compound & symmetry & case & functional & remark & result & lab value \\
\hline
hcp magnesium metal & - & - & DFT-PBEsol & - & shear modulus 19 GPa; modulus of elasticity in tension 49 GPa & shear modulus 17.2 GPa (hcp), Young's modulus 45 GPa (soft) \\
SrZr4N6 & P2/m & - & DFT-r2SCAN & - & shear modulus 82 GPa; modulus of elasticity in tension 209 GPa & - \\
orthorhombic B6 Li1 Si1 & Cmce, #64 & gap: HSE06, wavelength: 589, thickness: 500 & r2SCAN with independent particles and HSE06's gap & - & polarization-dependent absorption edge shift 0.04 eV; α at λ = 589 nm 0.00 per μm; maximum theoretical power conversion efficiency (PCE) of a solar absorber layer 500 nm thick 4.6 %; ε∞ (IPA) 7.78 & - \\
trigonal Hg1 S2 Se2 Y2 & P-3m1, #164 & - & DFT-HSE06 & - & calculated minimum direct band gap 2.96 eV; bandgap calculated with spin–orbit coupling (SOC) 2.66 eV & - \\
orthorhombic B4 Mg1 Mo1 & Pbam, #55 & - & DFT-r2SCAN & - & K0 209 GPa & - \\
monoclinic Ga2 Mg4 Ni3 O10 & C2/m, #12 & - & DFT-HSE06 & - & calculated band-gap energy 4.29 eV & - \\
monoclinic In1 Rb1 Te2 & C2/c, #15 & (11-1) face & r2SCAN+rVV10 & may be polar & γ_surf 0.35 J/m2 & - \\
chalcopyrite ZnSnP2 & I-42d & - & r2SCAN+rVV10 & - & formation enthalpy -0.26 eV/atom & formation enthalpy -86.6 kJ/mol \\
ReRuP & Pnma & - & DFT-r2SCAN & - & formation enthalpy -0.34 eV/atom & - \\
hexagonal Mo9 Se11 & P63/m, #176 & - & DFT-r2SCAN & - & K0 36 GPa & - \\
monoclinic Be2 Co2 Zr1 & C2/m, #12 & - & DFT-r2SCAN & - & mass density 6.31 g/cm^3; decomposition energy ΔEd (compound minus competing phases) 126 meV atom⁻¹; atomisation energy per atom 4.71 eV/atom; Fermi-level density of states 0.38 per eV per atom & - \\
Fe5Ga2B2 & Cmce & - & DFT-r2SCAN & - & formation enthalpy -0.12 eV/atom & - \\
CaY2O4 & Pnma & - & DFT-HSE06 & - & calculated minimum direct band gap 5.31 eV & - \\
orthorhombic Co1 Sn1 & Pnma, #62 & - & DFT-r2SCAN & - & volume per atom 17.0 Å³ per atom & - \\
tetragonal Be1 Hf1 Pt5 & P4/mmm, #123 & - & DFT-r2SCAN & - & mass density 18.33 g/cm^3; decomposition energy ΔEd (compound minus competing phases) 30 meV atom⁻¹; atomisation energy per atom 6.39 eV/atom; Fermi-level density of states 0.52 per eV per atom & - \\
RbNa5Ba3O6 & P21/m & - & PBE0 & - & volume per atom 19.3 Å³ per atom & - \\